Calculated properties

With LAK on r2SCAN geometries, we obtain for 4H-SiC (P63mc) with Mn on 2.78% of the Si sites (1.3×10²¹ cm⁻³) (periodic array of neutral dopants, site beside 4 C (quasi-cubic), at the undoped r2SCAN lattice, site symmetry 3m, no spin-orbit coupling) (remark: not checked against measurements; another form is close in energy, and other methods may prefer it) a computed mean E − E_VBM of the second-lowest majority-spin Mn d level in the gap of 1.72 eV, a computed bottom of the second-lowest majority-spin Mn d level in the gap (above the valence band edge) of 1.65 eV, a computed top of the second-lowest majority-spin Mn d level in the gap (above the valence band edge) of 1.80 eV, a second-lowest majority-spin Mn-d gap level occupancy of 0.0 % and a share on Mn of the second-lowest majority-spin Mn d level in the gap of 52 %.

Calculations on a C vacancy near the interface of nitrided SiO2 on the polar faces of 4H-SiC (0.8 Å into the 4H-SiC from interface 2, the C face, (000-1), of 4H-SiC against nitrided SiO2, at a site bonded to 1 O + 3 Si) with HISS (remark: one site in one model; a metastable level in HSE06; the defect moves or rebonds away from this site; the same calculation in HSE06 missed its lab check) yield a (+2/+1) charge transition level above the VBM of 4H-SiC of 1.32 eV.

With r2SCAN+rVV10, we obtain for the etch step (*Si)2(*SiF)SiF + Cl2(g) → (*Si)2SiClF + *SiClF (Cl2 breaking the Si-Si dimer bond) on fluorine-passivated Si(100)-2×1 surface with one fluorine atom on each dimer atom (in-plane cell area of 1.18 nm²) a μ⊥(TS) − μ⊥(initial surface) per cell, positive toward the vacuum of -0.04 e Å.

With PBE0-D3(BJ) on a saddle from the learned potential OrbMol-v2, we obtain for Ga(C2H5)3 + Ga(CH3)3 → Ga(C2H5)2(CH3) + Ga(C2H5)(CH3)2 (gas-phase ligand exchange) (remark: not checked against measurements; DFT didn't confirm this saddle) an electronic energy change from the separated reactants to the transition structure on the singlet potential energy surface of -47.3 kJ/mol.

Calculations on the band of the torsion of OH bonded to Si (one mode per cell) at the reacting site before the step O-Mo(NMe2)3* → O-MoH(NMe2)2* + MeN=CH2 (earlier: Mo(NMe2)4 binds at O-H and loses NMe2 as HNMe2) on Q³ α-cristobalite SiO2(101) surface (4.9 SiOH nm⁻²) (simulation cell of 1.6 nm²) with r2SCAN+rVV10 yield a portion of the band attributable to the stated motion of 79 %.

Calculations on an interstitial Fe atom (Fe_i) in monoclinic HfO2 (space group No. 14) (N↑ − N↓ equivalent to 4 μB at q = +2 and 3 μB at q = +1) with HISS (remark: such values missed their lab check) yield a relaxation energy in charge state +2, from the equilibrium geometry of charge state +1 of 1.02 eV, a Huang–Rhys factor in charge state +2, starting from the geometry of charge state +1 of 23, an effective phonon frequency ħΩ for charge state +2 in the +2/+1 configuration coordinate diagram of 38 meV, a relaxation energy in charge state +1, from the equilibrium geometry of charge state +2 of 0.99 eV, a Huang–Rhys factor in charge state +1, starting from the geometry of charge state +2 of 23 and an effective phonon frequency ħΩ for charge state +1 in the +2/+1 configuration coordinate diagram of 36 meV.

Calculations on an ordered monolayer of the carboxylic acid C7H6O2 (R-COOH → RCOO* + H*, R = phenyl, H* on a surface anion) on adsorbate-free rutile-type GeO2(110) (grafting density 4.2 molecules/nm², 3 per simulation cell) with rev-vdW-DF2 (remark: this kind of calculation missed its lab check; sensitive to the slab's thickness; such changes were mostly too negative) yield a ΔΦ (vacuum level shift, no band bending) of -2.81 eV.

Calculations on the surface reaction Si3H8* → SiH3SiHSiH3* + H* on the (111) face of NiSi with mixed Ni–Si termination and 1.9 preadsorbed OCH(CH3)CH2N(CH3)2 per nm² (1.54 nm² cell, dmap: 1-dimethylamino-2-propoxide) with optB88-vdW//rev-vdW-DF2 (remark: the same calculation in rev-vdW-DF2 missed its lab check on clean surfaces' barriers; an adsorbed state may be short-lived; it may split as it lands; the layer has a lower arrangement that the search missed) yield an activation energy from the adsorbed reactant of 0.33 eV.

Calculations on vacancy-mediated vanadium diffusion on the Ti sublattice in rock salt TiN (path: the lowest for long-range travel) with r²SCAN (remark: not checked against measurements) yield a migration energy barrier of 3.69 eV.

Calculations on substitutional W at the Si site 0.7 Å below the Si/Ti-terminated TiSi(210) surface (cell axes ordered b < c < a) with BEEF-vdW on rescaled rev-vdW-DF2 geometries (remark: the same calculation in rev-vdW-DF2 missed its lab check on pure metals) yield a formation energy of substitutional W on the Si site (referenced to the elemental solids) of 3.09 eV and a segregation energy E_seg with respect to the same type of site at a depth of 5.0 Å (negative if this site is favoured) of -0.16 eV.

With HSE06, we obtain for a N-on-O substitution (N_O) in rutile SnO2 (total magnetic moment 1 μB for q = +4 and 2 μB for q = +3, metastable configuration at q = +3) (remark: it has rearranged away from the named sites; the same atoms are lower as another defect; one charge is never the lowest (negative U); such barriers missed their lab check, and real ones can be far lower) a classical barrier to hole trapping by the defect in charge state +3, from configuration-coordinate curves of 0.41 eV.

Calculations on the band of the wag of NH2 bonded to Si (mixed with the motion of the slab's own bonds; 6 modes per cell) on (10-10) face of beta-Si3N4 carrying 4.5 NH2 sites and 4.5 NH sites per nm² (simulation cell of 1.3 nm²) with r2SCAN+rVV10 (remark: such values missed their lab check in r2SCAN+rVV10; less sure, as it couples to atoms that were held) yield a harmonic wavenumber of the lowest mode in the band of 704 cm^-1 and an upper end of the band's harmonic frequency range of 732 cm^-1.

Calculations on an interstitial K atom (K_i) in 2H-MoSe2 (space group No. 194) (using elemental reference phases for the atomic chemical potentials) with HSE06 (remark: a lower state may be missing; not checked against measurements) yield a midgap formation energy of 1.19 eV, a thermodynamically stable charge state at EF = E_VBM + Eg/2 of 1 e and a charge-state +1 formation energy (EF at the VB maximum) of 0.48 eV.

Calculations on interstitial Pt in wurtzite AlN (space group P63mc) (neutral) with r²SCAN yield a minimum platinum–nitrogen separation r_min of 1.98 angstrom, a bond-stretching force constant k between Pt and its nearest N neighbor of 19.1 eV/Å², a d(Pt–N) for the 2nd closest N atom of 2.09 angstrom, a bond-stretching force constant between platinum and its 2nd closest nitrogen atom of 12.8 eV/Å², a minimum platinum–aluminum separation r_min of 2.19 angstrom and a bond-stretching force constant k between Pt and its nearest Al neighbor of 17.5 eV/Å².

Calculations on the gas-phase dissociative ionization e⁻ + SbH2(NHtBu) → SbH(NHtBu) + H⁺ + 2 e⁻ with B2GP-PLYP-D3(BJ)//ωB97X-D3(BJ) (remark: not checked against measurements) yield a thermochemical threshold at 0 K of 16.14 eV.

With PBEsol, we obtain for Ar randomly substituted for Al in NiAl (space group No. 221) (concentration 6% on the aluminum sublattice, 2.8 per 100 sites overall) (remark: many defects may have changed form on relaxing) a DOS at EF of 0.42 states/(eV atom).

Calculations on the Al–Ga complex (Al_Ti–Ga_Ti) in rutile TiO2 (space group No. 136) (charge -1, spin 1/2, about C1 symmetry, nucleus: Al with 6 O at 1.86 to 1.96 Å, part of the defect, 1.96 Å from the atom with the most spin) with r2SCAN on HSE06 geometries (remark: this charge is never the stable one; the isotropic part lacks core polarization) yield an a_iso(²⁷Al) of -18.5 MHz and an axial part b of the aluminum-27 hyperfine interaction (A∥ = A_iso + 2b) of 0.84 MHz.

Calculations on H atom on the mixed Al/Co-terminated CoAl(110) surface bearing 3.3 PF3/nm² (A = 0.91 nm²) with RPBE//rev-vdW-DF2 (remark: the same calculation in rev-vdW-DF2 missed its lab check on clean surfaces) yield a formation energy w.r.t. H2 gas of -0.60 eV and a ΔE_ads relative to the clean surface (positive = weaker adsorption) of 0.00 eV.

Calculations on a C atom (bonded to 2 H, N and C; C-N 1.47 Å, C-C 1.52 Å; one of 5 alike) of intact adsorbed Hf(NEt2)4 on pristine Mo(110) (θ = 0.65 nm⁻²) with r2SCAN on r2SCAN+rVV10 geometries yield an initial-state Bader charge of C (no core hole) of 0.28 e, a net Bader charge of the core-ionized carbon atom, core-hole charge included of -0.77 e, an increase in the adsorbate's Bader electron population with the core hole (an overestimate of the charge transfer) of 0.59 and a max–min spread in initial-state C 1s chemical shifts among like atoms of 0.43 eV.

With LDA, we obtain for a 6-layer stack of BN in Ab Bc Ab Bc Ca Ab stacking (anion positions in capital letters, lowest atomic plane first) (remark: not checked against measurements) a Δz between the facing atomic planes of layers 1 and 2 (bottom layer = 1) of 3.227 angstrom, a Δz between the facing atomic planes of layers 2 and 3 (bottom layer = 1) of 3.228 angstrom, a Δz between the facing atomic planes of layers 3 and 4 (bottom layer = 1) of 3.229 angstrom, a Δz between the facing atomic planes of layers 4 and 5 (bottom layer = 1) of 3.233 angstrom and a Δz between the facing atomic planes of layers 5 and 6 (bottom layer = 1) of 3.228 angstrom.

Calculations on BCl3 adsorbed on hydroxylated tetragonal SrTiO3(001), SrO-ended, with 3.3 OH that bridge two Sr and 3.3 lattice OH per nm² (coverage 0.83 per nm², intact) with HSE06-D3//r2SCAN+rVV10 (remark: not checked against measurements; the real surface's reconstruction is left out; the surface is metastable, as it has a lower form; at best metastable, as a reacted form is lower in r2SCAN+rVV10; a bond of the surface opens) yield an energy of adsorption, negative when adsorption is favorable of -3.45 eV.

Calculations on an O atom (bonded to 4 Zn; 2.63 Å from the defect) at an O vacancy holding one H (charge -1; as H on metal; the missing O was bonded to 1 In and 3 Zn; nearest metals In at 1.7 Å, Zn at 1.9 Å, Zn at 2.0 Å, Zn at 2.2 Å and Zn at 3.1 Å) in indium zinc oxide (amorphous, 1 In per 3 Zn) with HSE06 on r2SCAN geometries (remark: such values missed their lab check; a learned potential made the glass; it may ionize in a larger cell; metals trap two of the electrons, and in HSE06 such forms are almost never as stable as charge +1) yield a C_Q(¹⁷O) of -2.58 MHz.

Calculations on monolayer ZrSSe on monolayer ZrS2, Se-Zr-S from the bottom, in AbC AbC stacking (stacking written from the bottom layer up, anion sites capitalized, lattice mismatch fully accommodated by strain) with optB86b-vdW (remark: not checked against measurements) yield a vacuum-aligned VBM (upper-side vacuum) of -5.913 eV and a conduction band edge with respect to the vacuum level above the slab of -5.430 eV.

Calculations on a surface Si atom (bonded to 3 Co and 2 Si, and to In of the adsorbate; level with the adsorbate-free surface's top heavy atom; one of 2 alike) beside reacted InMe3 (split into CH3In (on Co and Si), CH3 (on Co and Si) and CH3 (on Si)) on CoSi2(111) without adsorbates, its outer trilayer consisting of one Co plane between two Si planes (θ = 0.91 nm⁻²) with r2SCAN+rVV10 (remark: other products may be lower) yield a shortest Si-Co bond distance of 2.20 angstrom, a maximum Si–Co bond length of 2.27 angstrom, a minimum Si–Si bond length of 2.52 angstrom, a largest bond length d(Si–Si) of 2.55 angstrom and a r(Si_surf–In_ads) of 2.71 angstrom.